Calculated properties

compound; symmetry; functional; remark; net magnetic moment [μB per atom]
LaIr3PtBe4; I4mm, No. 107; DFT (r2SCAN); -; 0.00
Na2Li3Mn3O8; P-4, No. 81; r2SCAN+U; the magnetic order is undecided; 0.12
Cu2MnTe2; F-43m, No. 216; r2SCAN+rVV10; -; 0.00
YSi3N5; P21, No. 4; DFT-PBE; -; 0.00
Cs2RbAgF4; I4/mmm, No. 139; DFT (r2SCAN); -; 0.00
Cs2LiRhI6; Fm-3m, No. 225; DFT (r2SCAN); -; 0.00
SrCaMn2O6; Pmn21; DFT-PBEsol; -; 0.00
Mn5Be7; P-3m1, No. 164; DFT (r2SCAN); -; 0.00